Simulation summary

When a 2D sheet of SbOBr (antimony oxybromide) is calculated with PET-OMat-S (machine-learned potential), the maximum zone-centre phonon frequency ω_max of the modelled cell is 493.9 cm⁻¹. We ran BLYP on Ca2HgSn (space group I4/mmm) and found that its maximum zone-centre phonon frequency ω_max of the modelled cell is 181.7 cm⁻¹. When ordered Al0.75Ga0.25P (space group P-43m) is calculated with CHGNet 0.3.0 (machine-learned potential), the maximum zone-centre phonon frequency ω_max of the modelled cell is 264.8 cm⁻¹. We ran DFT (PBEsol) on Ca2ScVO6 (space group I4/m) and found that its maximum zone-centre phonon frequency ω_max of the modelled cell is 809.1 cm⁻¹.